When face-centered cubic Sb is calculated with DFT (LDA), the density of states N(E) averaged over approximately EF ± 0.2 eV is 0.682 states/eV per atom and the average Fermi velocity is 14.09 10⁵ m/s. When SrFe2As2 (I4/mmm) is calculated with DFT (LDA), the density of states N(E) averaged over approximately EF ± 0.2 eV is 0.566 states/eV per atom. When MgAu (R-3m) is calculated with DFT (PBEsol), the density of states N(E) averaged over approximately EF ± 0.2 eV is 0.331 states/eV per atom and the average Fermi velocity is 10.54 10⁵ m/s. When Ni3Sn2Sb2 (Cm) (under biaxial strain of +3% in the (001) plane) is calculated with DFT (PBEsol), the density of states N(E) averaged over approximately EF ± 0.2 eV is 0.455 states/eV per atom, the strain energy Es is 16.87 meV per atom and the mean in-plane normal stress in the tension-positive convention is 4.864 GPa. We ran DFT (PBE) on Li4CoAuIn2 (R3m) and found that its density of states N(E) averaged over approximately EF ± 0.2 eV is 0.557 states/eV per atom, its near-EF spin polarization is -29.19 % and its maximum spin magnetic moment on a single atom is 0.717 μ_B. We ran DFT (LDA) on WRe (P3m1) (pressurized to 16 GPa) and found that its density of states N(E) averaged over approximately EF ± 0.2 eV is 0.901 states/eV per atom and its ΔH relative to the CsCl structure type is 158.9 meV per atom. We ran optB88-vdW on SbTaBi2I2 (P-6m2) and found that its density of states N(E) averaged over approximately EF ± 0.2 eV is 0.747 states/eV per atom. We ran DFT (PBE) on fluorite-type AuAl2 and found that its density of states N(E) averaged over approximately EF ± 0.2 eV is 0.306 states/eV per atom, its average Fermi velocity is 11.01 10⁵ m/s, its Voigt–Reuss–Hill shear modulus is 38.13 GPa, its aggregate Young's modulus Y (VRH) is 102.0 GPa, its elastic stiffness constant C11 is 139.2 GPa and its elastic stiffness constant C12 is 87.22 GPa. When NbSnS3Se (P3m1) is calculated with r2SCAN+rVV10, the density of states N(E) averaged over approximately EF ± 0.2 eV is 0.390 states/eV per atom. We ran DFT (PBE) on Si2CSn (Pmm2) (pressurized to 12 GPa) and found that its density of states N(E) averaged over approximately EF ± 0.2 eV is 0.236 states/eV per atom and its average Fermi velocity is 8.672 10⁵ m/s. We ran DFT (PBE) on a 2D sheet of WPI (isotropic in-plane strain of -3%) and found that its density of states N(E) averaged over approximately EF ± 0.2 eV is 0.683 states/eV per atom, its strain energy Es is 22.23 meV per atom and its average in-plane stress (tensile positive) is -3.529 N/m. When Li2Ga2Se3Te (R3m) is calculated with PBE+D3(BJ), the density of states N(E) averaged over approximately EF ± 0.2 eV is 0.512 states/eV per atom.